formula  symmetry  system  theory  result
GeBi2SeTe3  R3m  biaxial ε∥ = +3.6%, (11-20) plane  rVV10  strain energy 15.42 meV/atom; average in-plane stress (tensile positive) 1.925 GPa
cubic AlN  F-43m  +3% strain applied along the [001] axis  MEAM (force field)  strain energy 3.387 meV/atom; σ (uniaxial, tension positive) 3.681 GPa
NH4At  Imm2  biaxial ε∥ = -2%, (001) plane  N12  strain energy 1.009 meV/atom; average in-plane stress (tensile positive) -0.373 GPa
δ-Ni2Al3  P-3m1  strained +2.25% in shear between [0001] and [11-20]  MEAM (force field)  strain energy 0.906 meV/atom; τ_shear 0.911 GPa
GaS  R-3m  strained +2.25% in shear between [1-100] and [0001]  PET-OMat-S+D3(BJ) (machine-learned potential)  strain energy 0.351 meV/atom; τ_shear 0.212 GPa
BSi2As  I-42d  +0.5% biaxial strain in the (100) plane  MACE-MPA-0 (machine-learned potential)  strain energy 0.300 meV/atom; average in-plane stress (tensile positive) 0.597 GPa
AlGaP2  P3m1  strained +1.2% in shear between [1-100] and [0001]  DFT-PBEsol  strain energy 0.350 meV/atom; τ_shear 0.464 GPa
alpha-cristobalite GeO2  P41212  +2.25% strain applied along the [100] axis  r²SCAN-L  strain energy 0.076 meV/atom; σ (uniaxial, tension positive) 0.876 GPa
zinc-blende HgSe  F-43m  biaxial ε∥ = +2%, (110) plane  DFT (r2SCAN)  strain energy 5.208 meV/atom; average in-plane stress (tensile positive) 1.436 GPa
TiMg6O8  Fm-3m  +1.5% strain applied along the [001] axis  r²SCAN+rVV10  strain energy 1.354 meV/atom; σ (uniaxial, tension positive) 3.167 GPa
In3Ga2P3As2  Imm2  +1% biaxial strain in the (001) plane  DFT-PBEsol  strain energy 1.426 meV/atom; average in-plane stress (tensile positive) 0.932 GPa
Pb4CdSTe4  R-3m  +1.6% biaxial strain in the (0001) plane, other dimensions held  PET-OMAD-S (machine-learned potential)  strain energy 4.426 meV/atom; average in-plane stress (tensile positive) 1.425 GPa
stannite ZnCu2GeSe4  -  strained +3.6% in shear between [001] and [100]  DFT (LDA)  strain energy 3.627 meV/atom; τ_shear 1.556 GPa
monoclinic ZrO2  P21/c  -2.4% uniaxial strain along [010]  PET-OMat-S (machine-learned potential)  strain energy 4.426 meV/atom; σ (uniaxial, tension positive) -5.081 GPa
CoMo2B2  Immm  +1% (001) biaxial strain, out-of-plane dimension fixed  PET-OMAD-S (machine-learned potential)  strain energy 4.087 meV/atom; average in-plane stress (tensile positive) 6.425 GPa
cubic Na3Sb  -  -1% strain applied along the [001] axis  vdW-DF3-opt1  strain energy 0.082 meV/atom; σ (uniaxial, tension positive) -0.097 GPa